Simulation summary

Crystal & Symmetry & Case & Theory & Remark & Heat of formation [eV/atom] \\
\hline
Sn$_3$Ga$_3$Cu$_4$ & P3m1 & - & r²SCAN & - & -0.01 \\
Cd$_4$SnSe$_4$Te & R3m & - & rev-vdW-DF2 & - & -0.45 \\
SnAgBaNaS$_4$ & I-4 & - & SCAN+rVV10 & - & -1.18 \\
ordered MgNi$_5$As$_{1.5}$P$_{0.5}$ & C2 & - & r²SCAN & - & -0.31 \\
ZnCoBa$_2$N$_2$ & Pmmm & - & PET-OMat-S (machine-learned potential) & - & -0.30 \\
VNa$_3$SSe$_3$ & R3m & - & r²SCAN & - & -1.08 \\
Ga$_2$AuPtLa & P4/nmm & - & LDA & doubtful: it includes the strain energy of another functional's geometry & -0.88 \\
BiSc$_4$S$_3$ & I4/mmm & - & r²SCAN & - & -1.65 \\
Tl$_2$ScYSe$_4$ & P2/m & - & r²SCAN & - & -1.54 \\
Sn$_5$Ba & P6/mmm & - & mBEEF & doubtful: it includes the strain energy of another functional's geometry & -0.31 \\
IrV$_5$ & Cmmm & - & PET-OMAD-S (machine-learned potential) & - & -0.31 \\
Ba2Mg2Sb2O & I4/mmm & - & N12 & - & -1.18 \\
C18H8N4Se2 & C2/m & - & HSE06+D3(BJ) & doubtful: it includes the strain energy of another functional's geometry & 0.18 \\
Co2NiGeSi2 & P4/mmm & - & LDA & doubtful: it includes the strain energy of another functional's geometry & -0.36 \\
La2NiGaO6 & C2/m & spins ferromagnetic & GAM & doubtful: it includes the strain energy of another functional's geometry & -2.01 \\
PtSnTiTe$_6$ & Cm & - & r²SCAN & - & -0.43 \\
In$_3$PAs$_2$ & Imm2 & - & PET-OMAD-S+D3(BJ) (machine-learned potential) & - & -0.13 \\
Mo$_3$TiS$_4$Se$_4$ & P3m1 & - & GAM & doubtful: it includes the strain energy of another functional's geometry & -0.41 \\
PtMoSe$_3$Te & Cm & - & PET-OMAD-S (machine-learned potential) & doubtful: it includes the strain energy of another functional's geometry & -0.29 \\
NiRhLa$_2$B$_2$N$_2$ & P-4m2 & - & HSE06 & - & -1.12 \\
ordered NbAl$_{0.5}$Ga$_{0.5}$ & P2/c & - & r²SCAN & - & -0.35 \\
V9Se8 & P1 & - & OFR2 & doubtful: it includes the strain energy of another functional's geometry & -0.73 \\
Au$_2$ScYGe$_2$ & P3m1 & - & r²SCAN & - & -0.87 \\
CsZnCoH6 & P312 & - & SevenNet-0+D3(BJ) (machine-learned potential) & - & -0.16 \\